DFT results

[DFT (PBEsol)] HfB2 (#164), Mg dopant on a Hf site (Mg_Hf), substitution level 1/18: N(E) within ~0.4 eV of E_F = 0.076 states/eV per atom
[r2SCAN meta-GGA] MgCu2SiSe4 (Pmn21), Re substituting for Si, 1 in 4: cell parameter a = 7.981 angstrom, unit cell dimension b = 6.794 angstrom, unit cell dimension c = 6.532 angstrom, mean dopant-site bond length (CN = 4) = 2.387 angstrom, volume change per atom = 0.779 %
[OFR2] Zr6CoIn2 (#189), Ta dopant on a Zr site (Ta_Zr) (13-fold site), substitution level 1/18: N(E) within ~0.4 eV of E_F = 1.111 states/eV per atom
[HISS+SOC] In4PAsSb2 (P3m1), (11-20) surface, 6.6 Å film: calculated E_gap = 1.40 eV
[PET-OMAD-S (machine-learned potential)] NbVO5 (#2): volume = 12.9 A^3/atom
[BEEF-vdW] Au2CuIn2Sn (#115): N(E) within ~0.4 eV of E_F = 0.370 states/eV per atom
[PBEsol+D3] Ga3NAsSb (Cm), neutral N interstitial, 36-atom cell: N(E) within ~0.4 eV of E_F = 0.131 states/eV per atom
[r2SCAN+D3(BJ)] Ti2NbSn (#40), (1 1 0) face, 10.7 Å thick film: E_surf = 2.18 J/m²
[HISS] CaCuSn (Pnma): N(E) within ~0.4 eV of E_F = 0.331 states/eV per atom
[r2SCAN meta-GGA] La8AsTe4S3 (R-3m), O substituting for S, 1 in 6: N(E) within ~0.4 eV of E_F = 0.441 states/eV per atom
[DFT (PBEsol)] CaAuAs (#186), neutral As antisite on the Au site (As_Au), 24-site supercell, all Δμ = 0 relative to the elemental phases: formation energy E_f = 1.43 eV
[r2SCAN+rVV10] 1T-TiSe2, Pb dopant on a Ti site (Pb_Ti), substitution level 1/9: ΔE_sub = 4.29 eV